Calculated properties

formula; symmetry; system; theory; result
monoclinic PdS2O5; C2/c; -; rev-vdW-DF2; V/N 14.5 Å³/atom
rhombohedral CBrN; R3m; -; r²SCANh; calculated direct gap E_g,dir 6.721 eV
tetragonal Pt2CoSc3; P4/mmm; -; DFT (r2SCAN); calculated bandgap energy 0.00 eV
monoclinic Cu4PtCo3; P2/m; +1.6% equibiaxial strain in (001), other strain components zero; DFT (r2SCAN); "density of states N(E) averaged over approximately E_F ± 0.2 eV 0.593 states/eV per atom; spin polarization near the Fermi level -53.52 %; maximum site-projected spin moment 1.996 μB; energy relative to the unstrained structure 6.439 meV atom⁻¹; direction-averaged in-plane stress σ_ip (positive for tension) 5.510 GPa"